Computed values

compound & symmetry & method & remark & magnetization M [μB per atom] \\
\hline
Cu$_{2}$PrO$_{4}$ & C2/c & GGA-PBE & 4f moments left out & 0.00 \\